First-principles data

With r2SCAN, we obtain for N4YZr4 (001) (I4/m) (slab thickness = 6.8 Å) an E_vac − EF of 2.2 eV.
Calculations on a neutral Sc vacancy in ScRuGa (P-62m) (27-atom cell) with r2SCAN yield an average outward breathing displacement of the defect's nearest neighbours of -0.086 angstrom and a largest atomic shift in the host crystal of 0.372 angstrom.
With N12, we obtain for CoCuPt (I4mm) (remark: doubtful: it includes the strain energy of another functional's geometry) a heat of formation of 0.0 eV per atom.
With r2SCAN, we obtain for Ag5BaZn2 (010) (Immm) (slab thickness = 3.8 Å) an E_vac − EF of 3.9 eV.
With r2SCAN+D3(BJ), we obtain for an isolated sheet of niobium(IV) telluride (P-6m2) (number of layers: 1) a cleavage energy of 0.5 J/m².
With MACE-MPA-0 (machine-learned potential), we obtain for Mg3NiO4 (Cmmm) a volume of 10 Å³ per atom.
Calculations on the neutral N vacancy (V_N) in Hf6NO (R-3) (32-atom host supercell) with OFR2 yield an electronic DOS in a window of about ±0.4 eV centered on the Fermi energy of 0.515 states/eV per atom.
With HSE12, we obtain for As5Ga6P (C2) a calculated minimum direct band gap of 1.793 eV and a direction-averaged hole mass mh (harmonic mean) of 0.160 m₀.
With mTASK, we obtain for Ag substituting for Zn (site 3 of 4) in BeZn4S3Te2 (R3m) (25% Ag) (remark: doubtful) a net spin magnetic moment per cell of 0.391 μB and a largest single-site spin moment (m_max) of 0.228 μB.
Calculations on the neutral Mg vacancy (V_Mg) (site 1 of 4) in Mg7NiO8 (P4/mmm) (32-atom host supercell) with PBEsol yield an electronic DOS in a window of about ±0.4 eV centered on the Fermi energy of 0.369 states/eV per atom, a net spin magnetic moment per cell of 0.078 μB and a largest single-site spin moment (m_max) of 0.038 μB.
Calculations on Au2BaGaGe (I-4m2) with SG4 (remark: doubtful: it includes the strain energy of another functional's geometry) yield a heat of formation of -0.5 eV per atom.
With HSE06, we obtain for Hf5In3 (110) (P4/mmm) (slab thickness = 8.7 Å) (remark: doubtful: it includes the strain energy of another functional's geometry) a γ_surf of 1.7 J/m².